formula	system	functional	remark	log10 permeability in mol/(m s Pa) at 200 °C (dilute-gas limit, median of 5 cells)	log10 permeability in mol/(m s Pa) at 400 °C (dilute-gas limit, median of 5 cells)	log10 permeability in mol/(m s Pa) at 900 °C (dilute-gas limit, median of 5 cells)
low-density amorphous SiO₂	one HF molecule	transition-state theory on rev-vdW-DF2 on r2SCAN+rVV10 geometries	not checked against measurements; the glass is a bond-switching model; uncertain by an order of magnitude or more; a real film may be far more permeable; in some cells one of the path's saddles is unconfirmed, so the barrier may be too low, or a lower path may be missing	-12.9	-13.2	-13.4